DFT results

ligand exchange between TiF4 and SiH3N(CH3)2 to give Ti(N(CH3)2)F3 and SiH3F in the gas phase was studied in transition-state theory with Eckart tunneling on PBE0-D3(BJ)//ωB97X-D3(BJ) (remark: not checked against measurements; overstated, as the saddle lies below the reactants), where its log₁₀ of the second-order rate constant (cm³ molecule⁻¹ s⁻¹) in the infinite-pressure limit at 100 °C equals -16.4, its log₁₀ of the second-order rate constant (cm³ molecule⁻¹ s⁻¹) in the infinite-pressure limit at 200 °C equals -16.1, its log₁₀ of the second-order rate constant (cm³ molecule⁻¹ s⁻¹) in the infinite-pressure limit at 300 °C equals -15.9 and its log₁₀ of the second-order rate constant (cm³ molecule⁻¹ s⁻¹) in the infinite-pressure limit at 400 °C equals -15.8. gaseous SiHF2 (name: difluorosilyl radical) was studied in B2GP-PLYP-D3(BJ)//ωB97X-D3(BJ), where its adiabatic IE equals 8.36 eV and its EA_ad equals 1.60 eV.